Simulation summary

Calculations on the (100) surface of Ta5Mo2 (I4/mmm) (4.8 Å film) with r²SCAN yield a surface energy σ of 3.1 J m⁻². Calculations on the (100) surface of CsRbH2Cl4 (I422) (7.2 Å film) with HSE yield a surface energy σ of 0.1 J m⁻². With r²SCAN, we obtain for the (100) BeZn₃S₄ surface (I4̄2m) (thickness t = 13.1 Å) a surface energy σ of 1.5 J m⁻². With HSE12, we obtain for the (101) Rb₂ZrCl₄Br₂ surface (I4/m) (thickness t = 6.0 Å) (remark: doubtful: it includes the strain energy of another functional's geometry) a surface energy σ of 0.0 J m⁻². Calculations on the (0001) surface of TiW3 (R-3m) (4.6 Å film) with GGA-PBEsol yield a surface energy σ of 3.6 J m⁻². Calculations on the (110) MgHfZrZn surface (P4mm) (thickness t = 10.9 Å) with r2SCAN+SOC yield a surface energy σ of 1.6 J m⁻². Calculations on the (010) surface of Ba2SeTe (Pmmn) (13.5 Å film) with SevenNet-0 (machine-learned potential) yield a surface energy σ of 0.2 J m⁻². With revTPSS, we obtain for the (112̄0) AgF₂H surface (R3̄m) (thickness t = 7.4 Å) (remark: doubtful: it includes the strain energy of another functional's geometry) a surface energy σ of 0.1 J m⁻². Calculations on the (010) MnP-type iridium monosilicide surface (Pnma) (thickness t = 6.5 Å) with HSE (remark: doubtful: it includes the strain energy of another functional's geometry) yield a surface energy σ of 2.1 J m⁻². Calculations on the (112̄0) ordered Ba₀.₅Sr₀.₅Au₂ surface (P6/mmm) (thickness t = 9.5 Å) with DFT-LDA (remark: doubtful: it includes the strain energy of another functional's geometry) yield a surface energy σ of 0.9 J m⁻². Calculations on the (100) surface of YRhAu2 (I-4m2) (8.3 Å film) with DFT-LDA (remark: doubtful: it includes the strain energy of another functional's geometry) yield a surface energy σ of 1.8 J m⁻². Calculations on the (112̄0) W₆Ag surface (R3̄) (thickness t = 11.9 Å) with vdW-DF-cx (remark: doubtful: it includes the strain energy of another functional's geometry) yield a surface energy σ of 4.4 J m⁻².